compound	case	functional	remark	result
AlN:Zn,Ge (25 and 25 cat%, respectively), layered hexagonal structure with the layers fixed flat	no applied stress, one SQS realization with cell contents Al24Zn12Ge12N48	r²SCAN	not checked against measurements	a-axis lattice parameter 3.309 Å; c-axis lattice constant 4.420 Å
layered hexagonal (held flat) GaN with Ca on 8.33% of the cation sites and Si on 8.33% of the cation sites	clamped to the wurtzite phase's (0001) plane at 0% biaxial strain, one quasi-random Ga40Ca4Si4N48 cell	r2SCAN+rVV10	not checked against measurements	a-axis lattice parameter 3.201 Å; c-axis lattice constant 5.051 Å
AlN:In,Gd (4.17 and 4.17 cat%, respectively), layered hexagonal structure with the layers fixed flat	no applied stress, one SQS realization with cell contents Al44In2Gd2N48	r²SCAN	not checked against measurements	a-axis lattice parameter 3.342 Å; c-axis lattice constant 4.255 Å
Ca/O co-substituted zinc-blende Al0.75Sc0.25N with cation-site Ca and anion-site O fractions of 2.08% and 2.08% respectively	no applied stress, one SQS realization with cell contents Al35Sc12CaN47O	r²SCAN	not checked against measurements	a-axis lattice parameter 4.511 Å